Computed values

Compound & Space group & Functional & Result \\
\hline
AgV4S8 & Pm & r2SCAN+rVV10 & shear modulus μ 30.2 GPa; Young's modulus 76.5 GPa; Poisson ratio 0.27; density 4.09 g/cm³; bulk modulus 48.9 GPa; Ranganathan–Ostoja-Starzewski anisotropy index 4.5 \\
C17H14ClN3O4 & C2/c & r2SCAN+rVV10 & mean Bader basin volume V_Bader of C 10.2 Å^3; mean Bader basin volume V_Bader of H 5.9 Å^3; mean Bader basin volume V_Bader of O 17.3 Å^3; mean Bader basin volume V_Bader of N 13.6 Å^3; mean Bader basin volume V_Bader of Cl 5.5 Å^3 \\
Ca2AlVO6 & C2/m & r²SCAN & density 4.11 g/cm³ \\
Lu4Zn5Ge6 & Cmc21 & r²SCAN & Lu 5d PDOS at E_F (states/eV/Lu atom) 0.099; Lu 4f PDOS at E_F (states/eV/Lu atom) 0.001; Zn 3d PDOS at E_F (states/eV/Zn atom) 0.004; Ge 4s PDOS at E_F (states/eV/Ge atom) 0.007; Ge 4p PDOS at E_F (states/eV/Ge atom) 0.076 \\
Cs2IrCl5F & I4mm & r2SCAN+rVV10 & formation energy -1.7 eV per atom \\
Li4MnGeO6 & C2 & r2SCAN+U & average volume per atom 8 Å³/atom \\
Sn3O4 & P2_1/c & r2SCAN+rVV10 shifted to the HSE06 gap & theoretical absorption onset energy minus bandgap 0.33 eV; direct-transition absorption onset at α = 10 × 10⁴ cm⁻¹ 3.33 eV; optical absorption coefficient for vertical transitions at a wavelength of 589 nm 0.00 per μm; photovoltaic efficiency limit of a 0.5 μm film from direct optical transitions 6.0 % \\
MnNi2AgN & P4/mmm & r²SCAN & imaginary part of the interband dielectric function at 3 eV 10; imaginary part of the interband dielectric function at 5 eV 9.2 \\
BaSrMgP2 & Cmc2_1 & r2SCAN+rVV10 & n-type DOS effective mass 0.64 m₀; CB effective density of states at room temperature 1.3e+19 per cm³; energy separation between the two lowest conduction bands 0.62 eV; hole eff. mass 0.84 m₀; hole DOS effective mass 1.0 m₀; N_v at room temperature 2.5e+19 per cm³ \\
Mg2HfZr2 & I4/mmm & r²SCAN & DOS at E_F with SOC 0.70 per eV per atom; binding energy per atom relative to free atoms (SOC included) 4.15 eV per atom \\
WRhP2 & P63/mmc & r²SCAN & ħω_p 4.42 eV; root mean square (RMS) electron velocity on the Fermi surface 4.90 ×10⁵ m/s; product of electrical resistivity ρ and carrier mean free path λ 13.3 ×10⁻¹⁶ Ω m²; minimum unscreened plasma frequency 4.00 eV; maximum plasma frequency 5.17 eV; ρλ along the most favorable axis 11.6 ×10⁻¹⁶ Ω m² \\
NpTaO6 & C2/m & r²SCAN & average volume per atom 15 Å³/atom \\
Y5P4S & I4/m & r²SCAN & Y 4d PDOS at E_F (states/eV/Y atom) 0.28; P 3p PDOS at E_F (states/eV/P atom) 0.062; S 3p PDOS at E_F (states/eV/S atom) 0.037 \\
NiFe5O8 & C2/m & HSE06 & theoretical min. direct gap 0.87 eV \\
Al2BiAs & I-42d & r2SCAN+rVV10 & formation energy -0.3 eV per atom \\
Zr2TiIr3 & Immm & r²SCAN & real part of the dielectric function at 633 nm 11; imaginary part of the dielectric function at 633 nm 23 \\
Ca2ScZrSb4 & P2/m & r2SCAN+rVV10 & N(E_F) 0.27 per eV per atom \\
Ag6UF12 & R-3 & r²SCAN & magnitude of the U spin magnetic moment with spin-orbit coupling 0.82 μB; spin contribution to the total magnetic moment with SOC 1.90 μB per formula unit \\
C11H9FN2O2 & P-1 & r2SCAN+rVV10 & CBM effective mass 13.00 m₀ \\
NaSrIrCl6 & P-31c & r2SCAN+rVV10 & theoretical electronic band gap 2.4 eV \\
ScMgB4 & P6/mmm & r²SCAN & free-carrier plasma energy without interband screening 4.70 eV; smallest eigenvalue of the unscreened plasma frequency tensor 3.71 eV; first (lowest) plasmon energy 20.24 eV; percentage of solar radiation absorbed by an opaque slab 55 %; fraction of daylight transmitted by a 10-nm-thick film 44 %; width of the hyperbolic frequency range 0.00 eV \\
ScCo6As4 & P-6m2 & r²SCAN & V_zz(Sc) -1.49 ×10²¹ V/m²; asymmetry parameter of the electric field gradient at Sc 0.04; Sc NQCC (absolute value) 7.92 MHz; highest zero-field quadrupole resonance frequency of the Sc nuclei 1.70 MHz \\
ZrCo2RuB & P4/mmm & r²SCAN & Bader partial charge averaged over Zr sites 1.72 e; Bader partial charge averaged over Co sites -0.27 e; Bader partial charge averaged over Ru sites -0.73 e; Bader partial charge averaged over B sites -0.45 e \\
CuMnIrS4 & Imma & r²SCAN & resistivity–mean free path product along the worst axis 109 ×10⁻¹⁶ Ω m²; spin polarisation of the current 73 % \\